DFT results

formula & system & functional & remark & net growth per cycle (GPC) of Ir at 200 °C [atoms/nm²] \\
\hline
thermal Ir ALD on Ir(111) using (MeCp)Ir(COD) followed by H$_{2}$ & doses: 10 Pa for 2 s then 100 Pa for 10 s, with 5 s purges, cod: 1,5-cyclooctadiene & a mean-field microkinetic model on optB88-vdW//rev-vdW-DF2 (worse than guessing on published processes) & this model missed its lab check; the model has no sink for the precursor's carbon, so any that stays limits growth; no growth of Ir; that may be false, as this functional puts deposition too far uphill & 0.00 \\